## In2O3 in the amorphous state, O atom (bonded to 4 In; 2.82 Å from the defect) at interstitial H (charge +1; as a hydroxyl; nearest metals In at 2.4 Å, In at 2.4 Å, In at 2.5 Å, In at 2.7 Å and In at 3.5 Å)
HSE06 on r2SCAN geometries results
remark: such values missed their lab check; a learned potential made the glass; the structure isn't a minimum in HSE06
electric quadrupole coupling constant C_Q of the O-17 nucleus: -1.61 MHz

## amorphous mixed oxide of indium, gallium and zinc in the atomic proportions 3:2:1, Ga atom (bonded to 4 O; 3.48 Å from the defect) at an O vacancy (charge 0; the missing O was bonded to 1 In, 1 Ga and 1 Zn; nearest metals Zn at 1.5 Å, Ga at 1.7 Å, In at 2.5 Å, In at 3.1 Å and Ga at 3.4 Å)
LAK on r2SCAN geometries results
remark: such values missed their lab check; a learned potential made the glass; the sign means little, as η is near 1
C_Q(⁷¹Ga): -22.9 MHz

## gaseous MgCp(NCO), name: (cyclopentadienyl)(isocyanato)magnesium
binary-encounter-Bethe (BEB) theory on G0W0 levels//ωB97X-D3(BJ) results
remark: not checked against measurements
electron-impact TICS at 70 eV: 18.5 Å²
electron-impact TICS at 100 eV: 18.1 Å²
electron-impact TICS at 200 eV: 14.5 Å²
electron-impact TICS at 500 eV: 8.54 Å²
electron-impact TICS at 1000 eV: 5.19 Å²

## thermal ALD of TiSi on Si-terminated TiSi(210) (axes b < c < a) from TiCpCl3, then Si3H8, doses: 10 Pa for 2 s then 100 Pa for 10 s, with 5 s purges
a mean-field microkinetic model on optB88-vdW//rev-vdW-DF2 (worse than guessing on published processes) results
remark: this model missed its lab check; the model has no sink for the precursor's carbon, so any that stays limits growth; some by-products' volatility is assumed; no growth of TiSi, with solid SiC favoured; that may be false, as this functional puts deposition too far uphill
net Si loading per cycle at T = 100 °C: 0.00 atoms/nm²
net Ti loading per cycle at T = 100 °C: 0.00 atoms/nm²
net Si loading per cycle at T = 200 °C: 0.00 atoms/nm²
net Ti loading per cycle at T = 200 °C: 0.00 atoms/nm²

## fluorinated β-Ga2O3(010) with 11.6×10¹⁴ F/cm², ligand transfer F* + CH3COCl → Cl* + CH3COF, which hands Cl to a top Ga atom (originally bonded to 3 F and 2 O), surface unit cell of 1.37 nm²
ωB97M-V//r2SCAN+rVV10 results
remark: not checked against measurements; the surface is metastable, as it has a lower form
energy of the most stable bound configuration located relative to reactants at infinite separation: -1.70 eV

## monoclinic ZrO2, pair made of a titanium substitutional on zirconium and a vacant oxygen site, charge -1, spin 1/2, on the O site with 3 Zr at a mean 2.09 Å, about C1 symmetry, nucleus: Ti with 6 O at 2.04 to 2.40 Å, part of the defect and with the most spin
DD-PBE0 on HSE06 geometries results
remark: transition-metal guests' couplings missed their lab check; the orbital term is left out, and may be large
dipolar hyperfine constant T for ⁴⁷Ti (A∥ = a_iso + 2T): 14.9 MHz

## reaction Rh(acac)(cod)* → Rh(acac)* + cod* on Rh(211) precovered with 7.3 CO per nm², 1.78 nm² cell, acac: acetylacetonate, cod: 1,5-cyclooctadiene
rev-vdW-DF2 results
remark: DFT didn't follow the whole path
stretched Rh-C bond length in the TS geometry (bond breaking): 2.47 angstrom
imaginary frequency of the transition state (magnitude, rigid slab): 58 cm⁻¹
q_ads(TS), net Bader charge: 0.57 e
zero-point energy correction to the forward activation energy: -0.09 eV

## BN (F-43m, cubic), B knock-on, 117 eV PKA bonded to 4 N, 184-atom supercell, 0 K, recoil along [0.27 -0.77 1], 48° from the direction to a bonded neighbor, impact parameter 0.6 Å relative to the B atom 2.5 Å ahead, single trajectory
r2SCAN molecular dynamics results
kinetic energy of the primary knock-on atom at 1.98 fs: 108.35 eV
kinetic energy of the primary knock-on atom at 2.99 fs: 102.23 eV
kinetic energy of the primary knock-on atom at 4.57 fs: 79.74 eV
kinetic energy of the primary knock-on atom at 6.99 fs: 57.22 eV
kinetic energy of the primary knock-on atom at 10.09 fs: 52.65 eV
kinetic energy of the primary knock-on atom at 15.13 fs: 24.66 eV

## single iron adatom on a bare InAs(110) surface
r2SCAN+rVV10 results
remark: this method missed its lab check on metal adatoms; the adatom is metastable, as it's lower once it enters or rearranges the surface; it lies within the top layers, so is no ordinary adatom; functionals disagree on its spin
E_b of the adatom relative to the free atom (negative = bound): -2.598 eV

## amorphous GaF3, top Ga atom (originally bonded to 5 F) carrying 1 HCOO (the surface has 1 F fewer), 1.39 nm² cell
r2SCAN+rVV10 results
remark: one site of one small amorphous model
Ga Bader charge: 2.15 e
total Bader charge of the ligands: -0.61 e
outward displacement of the Ga atom: 0.24 angstrom
minimum bond length of the Ga atom to the surface: 1.87 angstrom
N_b(Ga–surface), remaining: 3

## reaction CuI* → Cu* + I* on Al-terminated θ-CuAl2(001) precovered with 21.9 Cu per nm², 1.46 nm² surface supercell
RPBE//rev-vdW-DF2 results
remark: this method puts whole depositions too far uphill; the surface itself rearranges; the layer rearranges into a lower form than its reference; an adsorbed state may be short-lived; it may split as it lands; the layer has a lower arrangement that the search missed; the layer is metastable; the products may have a lower form, or attract
surface reaction energy ΔE, each adsorbate in its own cell: 0.95 eV

## Al3Hf (I4/mmm), free-standing 1.15 nm diameter [100] nanowire, D022 structure, 24 atoms per repeat, as Al18Hf6
PBEsol + non-self-consistent spin-orbit coupling on rescaled r2SCAN geometries results
remark: partly reconstructed from the ideal cut
density of states at the Fermi level: 0.604 states/(eV atom)

## interstitial hydrogen near the interface between Si4O5N2 and Si(001), Δz = 1.3 Å into Si from interface 1, 1 N bonded in the +1 state, 1 Si in the -1 state
HSE06 results
remark: one site in one model; a metastable level; its rebonding leaves an atom further out short of a bond; this method missed its lab check
ε(0/-1) − E_VBM, Si: 0.59 eV
depth of the (0/-1) transition level below the Si conduction band edge: 0.54 eV
defect level (0/-1) above E_V of a-Si4O5N2: 3.09 eV
thermodynamic transition level (0/-1), energy below the conduction band minimum of amorphous Si4O5N2: 2.91 eV

## HfZrO4 (Pc, monoclinic), pair made of a scandium substitutional on hafnium and an yttrium substitutional on zirconium, polar orthorhombic phase, Hf and Zr in alternate (001) planes, charge -1, spin 1/2, about C1 symmetry, nucleus: O with 1 Sc at 2.12 Å, 1 Hf at 2.17 Å and 1 Y at 2.37 Å, with the most spin
PBEsol on HSE06 geometries results
remark: this charge is never the stable one
isotropic ¹⁷O hyperfine constant A_iso: -23.9 MHz
¹⁷O anisotropic HFCC A_aniso (A∥ = A_iso + 2A_aniso): -81.7 MHz
¹⁷O quadrupole coupling constant: -8.79 MHz
local spin population from Voronoi analysis: 0.550 electrons

## HCOOH(ads) → COOH(ads) + H(ads) on Me-amd-precovered (2.5 nm⁻²) Ir(111), 1.61 nm² cell, Me-amd: N,N'-dimethylacetamidinate
RPBE//rev-vdW-DF2 results
activation energy (E_a) relative to the adsorbed reactant state: 0.98 eV
E_TS − E(separately adsorbed products): 0.84 eV

## hydroxylated m-HfO2(-111) (terminal OH: 2.3 nm⁻², bridging OH: 2.3 nm⁻²) with 3.1 nm⁻² F replacing OH, recoil ejection of F from the surface, single trajectory, F bonded to 2 Hf atoms of the slab and 1.11 Å lower than the highest atom, given 8.337 eV of kinetic energy along the outward normal, 1.31 nm² supercell, T = 0 K
r2SCAN molecular dynamics results
remark: the fragment may still share charge with the slab where its flight was stopped
normal translational energy E_n of F at time 59.38 fs: 1.77 eV

## zinc blende InP (F-43m, cubic), pair made of a magnesium substitutional on indium and an interstitial hydrogen atom, charge 0, C3v symmetry, local vibrational mode: the 7th highest of 8, in a phonon gap
r²SCAN results
remark: the cell may be too small
fractional contribution to the mode kinetic energy from a P neighbour 1.41 Å away from the H of the defect: 0.71
fractional contribution of the defect's magnesium atom to the kinetic energy of the mode: 0.15
kinetic energy distribution (KED) fraction for one indium atom in the vicinity of the defect: 0.04
fractional contribution of the defect's hydrogen atom to the kinetic energy of the mode: 0.02

## 4H-SiC (P63mc, hexagonal), pair made of a boron substitutional on carbon and a magnesium substitutional on silicon, most stable geometry for each charge state
DD-r2SCAN results
remark: not checked against measurements
Ω_rel for q = -2 with E_F at the valence-band maximum: 12.6 Å3
V_rel (q = -2, E_F = CBM): 11.6 Å3
formation energy shift per percent of tensile biaxial (001) strain, q = -2, at E_F = E_V: -370 meV/%
∂E_form/∂ε for [100] uniaxial loading with free lateral relaxation, tensile strain positive, charge -2, Fermi energy at the VBM: -147 meV/%

## gaseous Mo(EtCp)2, name: bis(ethylcyclopentadienyl)molybdenum
PBE0-D3(BJ)//ωB97X-D3(BJ) results
adiabatic EA: 0.50 eV

## amorphous mixed oxide of indium, gallium and zinc in the atomic proportions 1:1:4, O atom (bonded to 4 Zn; 3.29 Å from the defect) at interstitial H (charge -1; as a hydroxyl; nearest metals Zn at 2.5 Å, Zn at 2.5 Å, Zn at 2.5 Å, Zn at 2.8 Å and Ga at 3.2 Å)
HSE06 on r2SCAN geometries results
remark: such values missed their lab check; a learned potential made the glass; it may ionize in a larger cell; metals trap two of the electrons, and in HSE06 such forms are almost never as stable as charge +1
electric quadrupole coupling constant C_Q of the O-17 nucleus: -1.57 MHz

## S in place of one Mo atom 1.2 Å below the Si-terminated hexagonal MoSi2(10-11) surface, S relaxes off the site
BEEF-vdW on rescaled rev-vdW-DF2 geometries results
remark: the same calculation in rev-vdW-DF2 missed its lab check on pure metals
reaction energy for substituting S for Mo, consuming H2S(g) and releasing H2(g) and Mo(s): 0.86 eV
impurity segregation energy, E(this site) − E(same site type 4.6 Å deep): -3.36 eV

## gallium zinc oxide (amorphous, 1 Ga per 5 Zn), O atom (bonded to 4 Zn at 1.86 to 2.08 Å), undefected host, quenched structure no. 4
r²SCAN results
remark: such values missed their lab check; a learned potential made the glass
electric quadrupole coupling constant C_Q of the O-17 nucleus: 2.78 MHz
EFG asymmetry parameter η: 0.89

## gas-phase protolysis Ti(N(CH3)2)4 + (CH3)2NNH2 → Ti(CH3N(CH3)NH)(N(CH3)2)3 + HN(CH3)2
PW6B95-D3(BJ)//ωB97X-D3(BJ) results
remark: the same calculation in ωB97M-V missed its lab check on transition metals' reaction enthalpies
enthalpy change of the reaction at 298 K: -24.9 kJ mol⁻¹

## W (Im-3m, cubic), Co replacing W at a ⟨100⟩ dislocation of edge character, ⟨100⟩(011) slip system, dislocation line along ⟨011⟩, one defect every 8.9 Å along the dislocation
GGA-PBEsol results
nearest-neighbor distance of Co in the bulk: 2.71 angstrom
Löwdin charge of Co in the bulk: 0.50 e
Hirshfeld-projected atomic moment of cobalt at a bulk site, away from the dislocation: 1.41 Bohr magnetons